Simulation summary

According to r²SCAN with HSE06 band edges, a Nb atom occupying a U lattice site in Na2Ba2UO2S4 (P-1) (optimal growth conditions for forming the defect) (remark: further charges may be stable) has a formation energy at the VBM for charge state -1 of 2.33 eV.
At the r²SCAN with HSE06 band edges level, a native Ca interstitial in scheelite-type CaSeO4 (atomic chemical potentials pinned by the products of host decomposition) (remark: further charges may be stable) shows a formation energy at the VBM for charge state +2 of -1.01 eV.